First-principles data

compound & space group & theory & mean Bader charge on cerium atoms [e] & mean Bader charge on gold atoms [e] & mean Bader charge on antimony atoms [e] \\
\hline
Ce$_{3}$Au$_{2}$Sb$_{3}$ & #194 & r2SCAN+rVV10 & 1.57 & -0.93 & -0.94 \\